First-principles data

| Compound | Symmetry | Theory | Reflectance (450 nm) [%] | Reflectance (550 nm) [%] | Reflectance (633 nm) [%] | Reflectance (650 nm) [%] |
|---|---|---|---|---|---|---|
| Zn3PtHf4 | Pmm2, orthorhombic | r2SCAN meta-GGA | 42 | 48 | 52 | 55 |
| VTa3B8 | P6/mmm, hexagonal | r2SCAN meta-GGA | 60 | 68 | 72 | 73 |
| InRh2Mg2Sc5 | P4/mbm, tetragonal | r2SCAN meta-GGA | 46 | 50 | 51 | 51 |
| TlLu3C | Pm-3m, cubic | r2SCAN meta-GGA | 41 | 45 | 49 | 49 |
| LaY6Se8 | Fm-3m | r²SCAN+rVV10 | 11 | 7 | 27 | 35 |
| MnNbSi | P4/nmm, tetragonal | r2SCAN meta-GGA | 49 | 54 | 54 | 54 |
| CuPt6Pd2 | P-6m2, hexagonal | r2SCAN meta-GGA | 68 | 69 | 74 | 75 |
| Sn3AlPd4Ca2 | P-4m2, tetragonal | r2SCAN meta-GGA | 51 | 69 | 64 | 65 |
| GaPtNiMg | I-4m2, tetragonal | r2SCAN meta-GGA | 50 | 51 | 59 | 60 |
| Al4Rh5Ti | P4/mmm, tetragonal | r2SCAN meta-GGA | 45 | 47 | 50 | 51 |
| NiTh | Pnma, orthorhombic | r2SCAN meta-GGA | 58 | 59 | 62 | 62 |
| ordered NiRh2Ga0.5Al0.5 | P4/mmm, tetragonal | r2SCAN meta-GGA | 61 | 64 | 62 | 61 |
| BiLa4PSe2 | P2/m, monoclinic | r²SCAN+rVV10 | 30 | 29 | 24 | 23 |
| Eu2NaSe3 | Immm, orthorhombic | r²SCAN+rVV10 | 20 | 19 | 19 | 19 |
| MgAu2Zn2 | I4/mmm | r2SCAN meta-GGA | 71 | 78 | 80 | 80 |
| GaMn3C | Pm-3m, cubic | r2SCAN meta-GGA | 47 | 48 | 52 | 53 |
| ordered ScRh2Ga0.5Al0.5 | P4/mmm, tetragonal | r2SCAN meta-GGA | 41 | 48 | 57 | 57 |
| Sn6CoSc2 | Cmmm, orthorhombic | r2SCAN meta-GGA | 54 | 57 | 58 | 58 |
| Ga5InSr3Ba2 | P-6m2, hexagonal | r2SCAN meta-GGA | 48 | 52 | 49 | 49 |
| Zn3CaBa2 | Cmmm, orthorhombic | r2SCAN meta-GGA | 57 | 59 | 58 | 58 |
| InZn3Ba4 | I4/mmm, tetragonal | r2SCAN meta-GGA | 66 | 61 | 60 | 59 |
| NiIr2Ge3 | R-3c | r2SCAN meta-GGA | 47 | 55 | 59 | 60 |
| Mn3Ru4Ga | Pmmm | r2SCAN meta-GGA | 59 | 55 | 56 | 56 |
| GaMg2SrSi | I4mm, tetragonal | r2SCAN meta-GGA | 46 | 53 | 55 | 54 |